Calculated properties

DFT-r2SCAN predicts that LiReO4 (I41/a) (remark: without LO-TO splitting) has a top optical phonon of 993 cm⁻¹.

DFT-r2SCAN gives LiBF4 (I41/amd) an electronic permittivity of 1.89, a lowest optical vibration of 62 cm⁻¹, a highest vibration at Γ, with the longitudinal shift of 1215 cm⁻¹ and a polar coupling factor 1/ε∞ − 1/ε0 of 0.473.